Relaxed structures from a DFT study of Mn on In's site at the P core of the perfect 60° dislocation in InP (F-43m)

They can include metastable forms and reference structures, such as a clean host or a free molecule. Learned potentials proposed many of the starting structures, and made any amorphous part.

The defect in the dipole's cell (In287MnP288, net moment 4 μB), relaxed in r2SCAN:
576
Lattice="19.6787 -20.5315 -0.9592 23.5939 20.5315 0.4259 0 0 16.707" pbc="T T T"
P 25.758 -0.47 -0.326
P 23.933 -3.846 -0.045
In 19.051 -2.972 -0.047
In 26.343 -2.988 -0.041
P 21.712 -7.254 0.129
In 24.117 -6.406 0.102
P 16.708 -3.869 0.053
P 31.575 -3.565 0.102
P 21.517 -17.532 0.205
In 23.974 -16.652 0.201
P 24.139 -14.086 0.224
In 26.585 -13.254 0.237
P 26.643 -10.667 0.2
In 21.779 -9.814 0.202
In 29.078 -9.799 0.231
P 29.09 -7.185 0.15
In 16.909 -6.404 0.204
In 31.517 -6.222 0.202
In 12.078 -3.028 0.215
In 16.811 -16.685 0.264
P 16.954 -14.133 0.33
In 19.347 -13.239 0.258
P 19.38 -10.683 0.256
In 14.634 -9.868 0.393
P 14.568 -7.344 0.403
In 34.203 -2.891 0.411
P 12.248 -10.716 0.527
In 9.847 -6.565 0.617
P 42.144 -0.468 0.578
In 37.474 0.436 0.613
P 7.432 -7.307 0.747
P 35.001 -0.414 0.694
P 9.83 -4.059 0.751
P 38.004 2.956 0.765
In 5.37 -2.926 0.914
In 33.449 4.065 0.939
In 35.86 7.301 0.884
P 33.442 6.571 0.997
P 6.123 -0.443 1.1
In 1.322 0.467 1.101
P 31.091 3.184 1.069
In 31.027 10.704 1.096
In 8.669 0.417 1.153
P 9.241 2.928 1.193
In 28.664 7.361 1.173
P 28.629 9.887 1.201
In 11.834 3.657 1.305
P 11.776 6.287 1.284
P 26.316 6.428 1.305
In 14.197 7.219 1.334
P 14.21 9.834 1.268
P 21.485 9.812 1.344
In 16.647 10.676 1.331
In 23.883 10.692 1.305
P 16.727 13.26 1.331
P 23.953 13.25 1.341
In 26.347 14.154 1.289
In 26.447 3.882 1.361
P 19.112 6.387 1.392
In 21.515 7.249 1.375
In 19.173 14.094 1.367
P 19.403 16.656 1.432
P 26.554 16.706 1.382
In 21.862 17.545 1.433
P 14.874 -0.548 1.491
P 16.848 2.953 1.464
P 24.108 2.963 1.478
In 19.253 3.819 1.486
P 29.318 -0.418 1.726
In 17.225 0.396 1.655
In 24.528 0.43 1.73
P 22.167 -0.46 1.752
In 22.663 -2.987 2.019
In 31.42 0.86 2.026
P 20.283 -3.848 2.059
P 27.679 -3.801 2.083
In 15.485 -2.979 2.116
In 30.119 -2.893 2.128
P 25.374 -7.242 2.202
In 20.489 -6.397 2.213
In 27.796 -6.379 2.222
P 17.94 -17.574 2.342
In 20.358 -16.658 2.298
P 20.526 -14.1 2.341
In 22.942 -13.23 2.313
P 22.993 -10.664 2.292
P 30.277 -10.714 2.335
In 18.193 -9.817 2.348
In 25.414 -9.817 2.282
P 18.11 -7.271 2.292
P 32.73 -7.158 2.314
In 15.81 -13.244 2.43
P 13.17 -3.901 2.384
P 15.817 -10.708 2.467
In 13.348 -6.43 2.458
In 35.203 -6.387 2.457
P 35.392 -3.808 2.507
In 11.051 -9.891 2.622
In 37.911 -2.993 2.566
P 11.013 -7.38 2.69
P 38.568 -0.486 2.694
In 41.021 0.429 2.672
In 34.048 0.682 2.823
In 6.293 -6.435 2.855
In 8.795 -3.162 2.892
In 36.951 3.921 2.867
P 6.393 -3.899 2.979
P 34.558 3.164 3.005
P 37.015 6.447 2.957
In 32.261 7.382 3.1
P 2.484 -0.429 3.168
In 4.968 0.459 3.189
P 5.491 2.995 3.24
In 29.916 4.052 3.169
P 29.871 6.561 3.248
P 32.222 9.896 3.168
P 9.583 -0.727 3.258
In 8 3.801 3.28
P 8.108 6.386 3.29
In 13.006 10.748 3.343
In 27.448 10.73 3.301
P 13.149 2.852 3.431
P 15.455 6.378 3.442
In 10.57 7.199 3.36
In 25.113 7.282 3.396
P 17.863 9.814 3.426
P 25.071 9.833 3.386
In 20.283 10.668 3.434
P 27.488 13.268 3.362
In 22.782 14.113 3.437
In 13.627 0.275 3.524
P 27.646 3.014 3.455
In 15.563 3.79 3.525
P 22.735 6.397 3.465
In 17.876 7.237 3.472
P 20.366 13.234 3.452
P 23.016 16.67 3.511
In 25.438 17.593 3.481
P 20.512 2.968 3.594
In 22.891 3.841 3.553
P 18.529 -0.453 3.788
In 20.904 0.424 3.797
In 28.076 0.503 3.777
P 25.759 -0.468 3.854
P 23.933 -3.844 4.133
In 19.038 -2.969 4.119
In 26.343 -2.986 4.136
P 16.693 -3.875 4.215
P 21.713 -7.253 4.307
P 29.09 -7.187 4.328
In 24.117 -6.405 4.279
P 31.574 -3.566 4.278
P 21.523 -17.534 4.377
In 16.811 -16.686 4.439
In 23.982 -16.661 4.372
P 24.142 -14.093 4.399
In 26.588 -13.26 4.416
In 19.347 -13.237 4.433
P 19.381 -10.681 4.433
P 26.645 -10.672 4.378
In 21.78 -9.813 4.378
In 29.079 -9.801 4.411
In 16.902 -6.412 4.376
In 31.517 -6.224 4.379
P 11.46 -0.638 4.43
P 16.956 -14.134 4.505
In 14.619 -9.833 4.547
P 14.538 -7.3 4.534
In 12.081 -3.099 4.561
In 34.202 -2.891 4.587
P 12.242 -10.701 4.696
P 42.157 -0.469 4.747
In 9.825 -6.605 4.803
In 37.471 0.436 4.787
P 7.412 -7.326 4.929
P 34.999 -0.414 4.869
P 38.004 2.956 4.941
P 9.812 -4.116 4.957
In 5.368 -2.932 5.089
In 33.45 4.07 5.115
In 35.859 7.313 5.056
P 31.093 3.186 5.245
P 33.443 6.576 5.172
P 6.071 -0.45 5.294
In 8.607 0.395 5.32
In 1.343 0.463 5.26
In 28.659 7.355 5.349
In 31.018 10.689 5.274
P 9.228 2.907 5.375
P 14.209 9.83 5.446
P 28.621 9.879 5.378
In 11.812 3.613 5.492
In 26.444 3.879 5.538
P 11.778 6.259 5.458
P 26.311 6.424 5.481
In 14.192 7.213 5.514
P 21.488 9.814 5.521
In 16.646 10.674 5.509
In 23.885 10.693 5.481
P 16.727 13.259 5.508
P 23.955 13.25 5.517
In 19.174 14.093 5.543
In 26.349 14.153 5.464
P 16.86 2.961 5.648
P 19.116 6.393 5.57
In 21.519 7.252 5.552
P 19.405 16.656 5.608
P 26.553 16.702 5.556
In 21.865 17.545 5.606
P 14.934 -0.536 5.746
P 24.103 2.961 5.655
In 19.265 3.828 5.666
In 17.279 0.412 5.85
P 22.15 -0.46 5.925
P 29.321 -0.417 5.902
In 24.515 0.428 5.904
P 20.272 -3.846 6.227
In 22.655 -2.986 6.192
In 31.423 0.862 6.205
P 27.68 -3.801 6.26
In 15.507 -3.004 6.298
In 30.12 -2.892 6.305
P 25.375 -7.242 6.378
In 20.483 -6.396 6.385
In 27.797 -6.379 6.399
P 17.942 -17.577 6.515
In 20.359 -16.659 6.469
P 20.526 -14.101 6.514
In 22.942 -13.23 6.484
P 22.993 -10.665 6.466
P 30.278 -10.728 6.512
In 18.189 -9.817 6.523
In 25.414 -9.817 6.457
P 18.104 -7.27 6.466
P 32.729 -7.162 6.491
In 15.807 -13.235 6.597
P 15.808 -10.697 6.62
In 35.201 -6.389 6.634
P 13.225 -3.975 6.64
In 13.365 -6.492 6.654
P 35.39 -3.81 6.682
In 37.908 -2.994 6.738
In 11.049 -9.904 6.805
In 41.021 0.427 6.836
P 11.012 -7.397 6.874
P 38.567 -0.487 6.865
In 6.285 -6.44 7.037
In 34.051 0.683 6.999
In 36.952 3.923 7.04
In 8.778 -3.168 7.078
P 37.014 6.45 7.128
P 6.377 -3.906 7.162
P 34.559 3.165 7.18
In 29.915 4.049 7.345
In 32.259 7.376 7.277
P 32.219 9.888 7.346
P 2.459 -0.43 7.351
In 4.934 0.46 7.376
P 5.485 2.992 7.42
P 29.868 6.557 7.424
P 9.534 -0.729 7.458
In 7.998 3.788 7.463
P 8.108 6.376 7.469
In 10.574 7.179 7.536
In 13.004 10.744 7.52
In 27.445 10.726 7.479
P 27.482 13.264 7.541
P 13.142 2.845 7.617
P 27.644 3.012 7.631
P 15.451 6.372 7.62
P 22.733 6.395 7.644
In 17.874 7.234 7.65
In 25.111 7.28 7.574
P 17.861 9.811 7.603
P 25.068 9.83 7.564
In 20.281 10.666 7.61
P 20.364 13.232 7.628
In 22.781 14.112 7.613
In 13.579 0.272 7.726
In 15.559 3.785 7.708
In 22.891 3.84 7.733
P 23.013 16.668 7.686
In 25.436 17.589 7.656
P 20.512 2.968 7.775
P 18.53 -0.453 7.991
P 25.756 -0.469 8.026
In 20.906 0.425 7.986
In 28.073 0.501 7.95
P 23.93 -3.845 8.304
In 19.05 -2.972 8.301
In 26.341 -2.987 8.31
P 16.707 -3.874 8.407
In 23.973 -16.651 8.544
P 21.71 -7.254 8.479
P 29.091 -7.189 8.503
In 24.115 -6.406 8.453
P 31.576 -3.567 8.455
P 21.516 -17.533 8.552
In 16.812 -16.687 8.61
P 24.138 -14.086 8.573
In 26.585 -13.256 8.588
In 19.347 -13.241 8.608
P 19.379 -10.684 8.605
P 26.644 -10.669 8.553
In 21.778 -9.815 8.552
In 29.079 -9.804 8.585
In 16.908 -6.414 8.559
In 31.517 -6.224 8.556
P 11.419 -0.66 8.611
P 16.954 -14.134 8.672
In 14.63 -9.868 8.727
P 14.56 -7.342 8.721
In 12.063 -3.113 8.75
In 34.204 -2.891 8.764
P 12.245 -10.716 8.874
P 42.132 -0.469 8.922
In 9.823 -6.615 8.984
P 35.004 -0.414 9.045
In 37.478 0.436 8.962
P 7.409 -7.334 9.107
P 9.797 -4.126 9.143
P 38.004 2.956 9.115
In 35.859 7.301 9.234
In 5.355 -2.934 9.27
In 33.449 4.064 9.291
P 33.442 6.569 9.348
In 1.305 0.469 9.43
P 31.092 3.181 9.42
P 6.039 -0.451 9.48
In 8.586 0.369 9.538
In 28.658 7.351 9.526
In 31.016 10.682 9.451
P 9.217 2.887 9.564
P 11.776 6.24 9.64
P 14.206 9.824 9.623
P 28.618 9.875 9.555
In 26.342 14.148 9.642
In 11.801 3.585 9.69
In 26.444 3.878 9.715
P 19.11 6.386 9.748
P 26.31 6.422 9.658
In 14.187 7.206 9.694
In 21.514 7.247 9.73
P 21.483 9.81 9.698
In 16.642 10.67 9.686
In 23.88 10.689 9.658
P 23.948 13.246 9.694
P 16.723 13.255 9.684
In 19.169 14.09 9.719
P 26.543 16.697 9.735
P 16.848 2.951 9.83
P 24.105 2.96 9.833
In 19.255 3.819 9.846
P 19.397 16.654 9.783
In 21.854 17.543 9.778
P 14.873 -0.537 9.983
In 17.239 0.397 10.043
P 22.159 -0.461 10.104
P 29.318 -0.419 10.077
In 24.522 0.428 10.081
P 20.284 -3.849 10.406
P 27.677 -3.802 10.434
In 22.664 -2.988 10.37
In 31.423 0.856 10.375
In 15.51 -2.999 10.487
In 30.118 -2.894 10.48
In 20.356 -16.661 10.648
P 22.99 -10.665 10.643
In 25.412 -9.817 10.633
P 18.111 -7.275 10.644
P 25.373 -7.242 10.553
In 20.489 -6.399 10.562
In 27.795 -6.38 10.573
P 17.938 -17.573 10.693
P 20.524 -14.102 10.692
In 22.94 -13.231 10.664
P 30.277 -10.726 10.686
In 18.193 -9.822 10.699
P 32.729 -7.162 10.667
In 15.813 -13.254 10.773
P 15.819 -10.72 10.799
In 13.37 -6.532 10.824
In 35.201 -6.39 10.811
P 13.241 -4.017 10.792
P 35.391 -3.81 10.86
In 37.909 -2.994 10.918
In 11.049 -9.921 10.981
P 11.011 -7.415 11.05
P 38.567 -0.487 11.046
In 41.021 0.429 11.023
In 6.284 -6.445 11.213
In 34.05 0.68 11.174
In 36.951 3.918 11.218
P 6.379 -3.909 11.336
In 8.782 -3.17 11.269
P 37.014 6.444 11.307
P 34.558 3.162 11.357
P 2.412 -0.428 11.521
In 4.861 0.482 11.521
In 29.915 4.044 11.522
In 32.258 7.368 11.453
P 32.217 9.879 11.522
P 5.471 2.999 11.591
In 7.987 3.802 11.636
P 8.102 6.386 11.642
P 29.867 6.552 11.6
P 9.554 -0.742 11.703
In 10.57 7.182 11.708
P 25.065 9.829 11.74
In 13.003 10.743 11.697
In 27.442 10.724 11.656
P 27.479 13.262 11.717
P 13.128 2.817 11.825
P 27.644 3.009 11.808
P 15.444 6.364 11.799
P 22.732 6.395 11.82
In 17.867 7.228 11.828
In 25.11 7.279 11.751
P 17.857 9.806 11.78
In 20.277 10.662 11.787
P 20.358 13.228 11.805
In 22.773 14.108 11.789
In 25.412 17.587 11.826
In 15.548 3.775 11.894
In 22.89 3.839 11.909
P 22.996 16.665 11.861
P 20.511 2.967 11.953
In 13.67 0.271 12.09
In 28.075 0.499 12.128
P 18.538 -0.455 12.162
P 25.759 -0.471 12.203
In 20.909 0.425 12.158
P 23.932 -3.846 12.484
In 19.058 -2.971 12.476
In 26.343 -2.989 12.488
In 24.116 -6.407 12.631
P 16.719 -3.877 12.582
P 31.575 -3.566 12.631
P 21.514 -17.533 12.733
In 23.971 -16.656 12.725
P 26.642 -10.668 12.729
In 21.778 -9.815 12.731
P 21.711 -7.255 12.659
P 29.089 -7.187 12.679
In 16.912 -6.417 12.735
In 31.517 -6.224 12.731
In 16.811 -16.687 12.793
P 24.137 -14.089 12.752
In 26.583 -13.255 12.766
In 19.346 -13.241 12.786
P 19.379 -10.684 12.786
In 29.078 -9.801 12.759
P 16.953 -14.134 12.858
In 14.637 -9.891 12.9
P 14.575 -7.37 12.888
In 12.102 -3.265 12.928
In 34.202 -2.891 12.941
P 11.457 -0.797 12.864
P 12.245 -10.719 13.055
P 42.14 -0.469 13.109
In 37.474 0.435 13.142
In 9.82 -6.649 13.163
P 35 -0.414 13.223
P 7.402 -7.349 13.282
P 9.792 -4.163 13.32
P 38.004 2.955 13.294
In 5.328 -2.939 13.424
In 35.858 7.297 13.412
In 33.449 4.063 13.469
P 33.441 6.568 13.527
P 5.944 -0.434 13.622
In 1.318 0.467 13.63
P 31.091 3.181 13.599
In 31.011 10.669 13.626
In 8.411 0.405 13.655
P 9.192 2.886 13.727
In 28.656 7.346 13.702
P 28.613 9.869 13.731
P 11.766 6.248 13.813
P 26.308 6.419 13.835
P 14.205 9.822 13.8
In 23.88 10.689 13.835
In 26.337 14.148 13.815
In 11.8 3.597 13.897
In 26.444 3.875 13.891
P 19.112 6.389 13.924
In 14.182 7.203 13.874
In 21.514 7.249 13.906
P 21.482 9.811 13.874
In 16.641 10.668 13.864
P 23.945 13.246 13.87
P 16.723 13.254 13.862
In 19.17 14.09 13.897
P 26.521 16.699 13.905
P 16.851 2.954 14.008
P 24.104 2.958 14.008
In 19.252 3.823 14.022
P 19.4 16.654 13.963
In 21.858 17.544 13.963
In 17.262 0.397 14.219
P 14.907 -0.49 14.283
P 22.16 -0.462 14.279
P 29.319 -0.419 14.255
In 24.522 0.426 14.257
In 22.661 -2.988 14.549
P 20.28 -3.848 14.588
P 27.679 -3.802 14.613
In 15.526 -2.964 14.646
In 31.422 0.858 14.557
P 25.374 -7.242 14.732
In 20.488 -6.398 14.741
In 30.119 -2.894 14.658
In 20.356 -16.659 14.829
In 22.941 -13.23 14.842
P 22.992 -10.665 14.821
In 25.413 -9.816 14.811
P 18.109 -7.274 14.825
P 32.729 -7.159 14.844
In 27.796 -6.379 14.75
P 17.939 -17.574 14.873
P 20.524 -14.101 14.87
P 30.276 -10.717 14.862
In 18.19 -9.821 14.879
In 15.811 -13.245 14.958
P 15.813 -10.709 14.993
In 13.402 -6.585 15.003
In 35.202 -6.388 14.987
P 13.311 -4.087 14.965
P 35.391 -3.809 15.037
In 37.909 -2.993 15.096
In 11.048 -9.92 15.163
P 11.023 -7.414 15.23
P 38.566 -0.486 15.224
In 41.019 0.429 15.203
In 6.27 -6.463 15.385
In 8.707 -3.202 15.406
In 34.049 0.681 15.354
In 36.952 3.919 15.396
P 6.321 -3.928 15.498
P 34.559 3.163 15.536
P 37.015 6.445 15.487
P 11.554 -0.817 15.569
In 32.258 7.37 15.632
P 9.397 -0.736 15.711
P 2.45 -0.428 15.717
In 29.915 4.047 15.7
P 32.217 9.882 15.7
In 4.915 0.476 15.755
P 5.475 3.002 15.776
In 7.988 3.802 15.806
P 8.104 6.387 15.821
P 29.867 6.555 15.778
In 27.44 10.718 15.833
In 10.568 7.195 15.88
In 25.11 7.277 15.928
P 25.063 9.826 15.917
In 13.005 10.747 15.872
P 27.468 13.254 15.892
P 13.106 2.762 15.989
P 27.644 3.011 15.986
P 15.443 6.351 15.972
P 22.733 6.395 15.997
In 17.863 7.224 16.003
P 17.858 9.804 15.957
In 20.277 10.662 15.964
P 20.361 13.229 15.982
In 22.778 14.11 15.968
P 23.009 16.668 16.043
In 25.43 17.589 16.016
P 20.514 2.967 16.126
In 15.502 3.748 16.059
In 22.891 3.84 16.085
Mn 13.595 0.331 16.195
P 18.555 -0.455 16.34
In 20.919 0.426 16.339
In 28.075 0.5 16.305
